mTASK gives ordered Sn0.2Si0.8 (space group Imma) a theoretical band gap of 0.0 eV.
SevenNet-l3i5 (machine-learned potential) predicts that ilmenite zinc metastannate (+3% biaxial strain in the (0001) plane) has an energy difference ΔE with respect to the unstrained lattice of 20.57 meV/atom and a mean biaxial stress (tension positive) of 8.976 GPa.
AM05 predicts that Mg5ZnTe2SSe3 (space group P1) has a ΔE_mix vs. R3 Mg5ZnS3Se3 and R3 Mg5ZnTe3Se3 of -0.157 meV/atom.
r²SCAN gives ordered Ga0.75Al0.25Sb (space group Pm) a theoretical direct gap Eg,dir of 0.457 eV.